Calculations on a neutral Si vacancy (next to 1 Co and 3 Ni) in CoNiSi4 (Imma) (24-atom cell, from the pure elements) with DFT (LDA) (remark: doubtful: it includes the strain energy of another functional's geometry) yield a formation energy of 2.4 eV.
With PET-OMat-S (machine-learned potential), we obtain for the neutral V_Al defect (site 2 of 6) in orthorhombic InAl₆P₅As₂ (Imm2) (28-atom host supercell, chemical potentials taken from the elemental phases) a formation energy of 4.7 eV.
Calculations on a neutral Cu vacancy in Mg2Cu3Zn (R-3m) (24-atom cell, from the pure elements) with DFT-PBE yield a formation energy of 1.0 eV.
Calculations on the neutral V_Ge defect in rhombohedral ordered Ge₀.₂₅Si₀.₇₅ (R-3m) (in the silicon-rich limit, using a cell of 32 atoms) with DFT-PBEsol yield a formation energy of 3.3 eV.
Calculations on a neutral I vacancy (4-fold site) in CsCu2I3 (Cmcm) (24-atom cell, from the pure elements) with PBEsol+D3(BJ)-ATM (remark: doubtful: it includes the strain energy of another functional's geometry) yield a formation energy of 3.1 eV.
Calculations on the neutral Ruᵢ defect in tetragonal LaRu₂As₂ (I4/mmm) (25-atom host supercell, chemical potentials taken from the elemental phases) with DFT-PBE (remark: doubtful: it includes the strain energy of another functional's geometry) yield a formation energy of 2.6 eV.
With PET-OMat-S (machine-learned potential), we obtain for the neutral V_Cu defect in trigonal Cu₂GaInO₄ (P-3m1) (32-atom host supercell, chemical potentials taken from the elemental phases) a formation energy of 0.9 eV.
With DFT-r2SCAN, we obtain for the neutral V_Ge defect (next to 2 Ge and 6 Pt) in monoclinic ordered PtGe₀.₃₇₅Si₀.₆₂₅ (Pm) (32-atom host supercell, chemical potentials taken from the elemental phases) (remark: doubtful) a formation energy of 0.3 eV.
With PET-OMat-S (machine-learned potential), we obtain for a neutral N interstitial in YSc3In2N6 (Pmm2) (24-atom cell, from the pure elements) a formation energy of 2.4 eV.
With DFT-PBE, we obtain for the neutral Ge_Ta defect in trigonal TaGe₂ (P3₂12) (in the tantalum-rich limit, using a cell of 27 atoms) a formation energy of 3.4 eV.
With DFT-PBE, we obtain for the neutral Liᵢ defect in orthorhombic K₂GeAs₂ (Ibam) (30-atom host supercell, chemical potentials taken from the elemental phases) (remark: doubtful: it includes the strain energy of another functional's geometry) a formation energy of 0.1 eV.
With DFT-PBE, we obtain for the neutral V_N defect (next to 4 Mo and 2 W) in orthorhombic ordered W₀.₅Mo₀.₅N (Pmm2) (32-atom host supercell, chemical potentials taken from the elemental phases) a formation energy of -0.2 eV.
Calculations on the neutral Pd_Bi defect in hexagonal BiPd (P6₃/mmc) (in the palladium-rich limit, using a cell of 32 atoms) with DFT-PBE (remark: doubtful: it includes the strain energy of another functional's geometry) yield a formation energy of 0.3 eV.
Calculations on the neutral V_Cd defect (next to 4 S) in tetragonal Zn₂Cd₃S₄Te (I-4m2) (30-atom host supercell, chemical potentials taken from the elemental phases) with DFT-PBEsol yield a formation energy of 3.5 eV.
Calculations on the neutral V_Ge defect in hexagonal ordered Si₀.₅Ge₀.₅ (P6₃/mmc) (in the germanium-rich limit, using a cell of 32 atoms) with DFT-PBE (remark: doubtful: it includes the strain energy of another functional's geometry) yield a formation energy of 2.8 eV.
With SevenNet-0 (machine-learned potential), we obtain for a neutral Ta vacancy in Ta2O5 (Cmmm) (28-atom cell, O-rich) a formation energy of 2.9 eV.
With MACE-MPA-0 (machine-learned potential), we obtain for the neutral N_Al defect in cubic ordered Al₀.₇₅Ga₀.₂₅N (Pm-3m) (32-atom host supercell, chemical potentials taken from the elemental phases) a formation energy of 8.8 eV.
With DFT (LDA), we obtain for the neutral v_V defect in tetragonal ZrVSi (P4/nmm) (24-atom host supercell, chemical potentials taken from the elemental phases) (remark: doubtful: it includes the strain energy of another functional's geometry) a formation energy of 3.2 eV.
Calculations on the neutral V_Ta defect in orthorhombic TaW (Cmmm) (in the tungsten-rich limit, using a cell of 32 atoms) with MACE-MPA-0 (machine-learned potential) yield a formation energy of 3.6 eV.
Calculations on the neutral Oᵢ defect in monoclinic Hf₅ZrN₆ (P2/m) (24-atom host supercell, chemical potentials taken from the elemental phases) with MACE-MPA-0 (machine-learned potential) yield a formation energy of -0.7 eV.
Calculations on the neutral V_Nb defect (site 1 of 3) in trigonal NbSiC₂ (P3m1) (48-atom host supercell, chemical potentials taken from the elemental phases) with DFT-r2SCAN (remark: doubtful: it includes the strain energy of another functional's geometry) yield a formation energy of 4.0 eV.
With DFT-PBEsol, we obtain for the neutral V_B defect (site 4 of 4) in monoclinic InAlB₄N₆ (Cm) (36-atom host supercell, chemical potentials taken from the elemental phases) a formation energy of 6.9 eV.
With DFT (LDA), we obtain for a neutral Y vacancy in Y3TlP4 (Pm-3m) (32-atom cell, from the pure elements) (remark: doubtful: it includes the strain energy of another functional's geometry) a formation energy of 5.6 eV.
With DFT-PBE, we obtain for the neutral V_Zr defect in trigonal HfZrSe₂Te₂ (P3m1) (24-atom host supercell, chemical potentials taken from the elemental phases) (remark: doubtful: it includes the strain energy of another functional's geometry) a formation energy of 4.7 eV.